+2 charged peroxide defect (self-trapped holes) in melt-quenched amorphous InGaZnO4 (3 K/ps), on atoms within a few Å of an O site at the top of the valence band, originally bonded to Ga at 1.86 Å, Zn at 1.88 Å, In at 2.10 Å, Zn at 2.15 Å by r²SCAN (remark: a learned potential made the glass; not checked against measurements, and a related check on crystals missed; a single hole may be bound too weakly; one site in one model; the holes would rather be in the valence band) -> effective correlation energy U_eff -0.39 eV